{"formula": "CdTe (F-43m) with As replacing 6.25% of the Te atoms (9.0×10²⁰ cm⁻³)", "case": "neutral dopants in a periodic supercell, lattice constants fixed at the undoped r2SCAN+rVV10 values, without SOC", "xc": "LAK on r²SCAN geometries", "remark": "not checked against measurements", "valence band maximum relative to the Fermi level in the undoped crystal with the same hole density and a uniform neutralising background [eV]": 0.195}
{"formula": "magnesium-doped GaAlAs₂ (P-4m2) containing 6.8×10²⁰ cm⁻³ of substitutional Mg_Ga (6.25% of that sublattice)", "case": "ordered alloy, neutral dopants in a periodic supercell, undoped r2SCAN lattice parameters, without SOC", "xc": "TASK on r²SCAN geometries", "remark": "not checked against measurements", "distance of EF below the VB edge [eV]": 0.180, "EC − EF [eV]": 2.189}